Computed values

## rhombohedral KNbO3 (R3m), electrons
HSE06 + spin-orbit coupling results
maximum power factor per unit relaxation time (PF/τ) for Seebeck magnitudes ≥ 100 μV/K at room temperature: 18 ×10¹⁰ W/(m K² s)